Computed values

We ran HSE06 on r2SCAN geometries on an In atom (neighbours O at 2.15, 2.21, 2.30 and 2.31 Å; nearest metal Zn at 3.13 Å; 2.02 Å from the defect) with the most spin in its sphere at an O vacancy (charge +1; the missing O was bonded to 2 In and 1 Zn; nearest metals In at 2.0 Å, Zn at 2.1 Å, In at 2.3 Å, In at 3.1 Å and Zn at 3.8 Å) in amorphous InZnO_x (In/Zn = 1/1) (remark: a learned potential made the glass; it may ionize in a larger cell; this form is never the stable one in HSE06) and found that its s-projected atomic spin population (PAW sphere) is 0.187 electrons, its p contribution to the atom's net spin in its projector augmented-wave (PAW) sphere is 0.077 electrons and its on-site d spin population (PAW sphere) is 0.003 electrons.

When one titanium atom on an unsupported hexagonal BN monolayer with a 21.8° tilt boundary of five- and seven-membered rings, with B-B bonds (at the highest point of the minimum-energy path through the sheet) is calculated with r2SCAN+rVV10, the E_def(sheet) is 6.93 eV.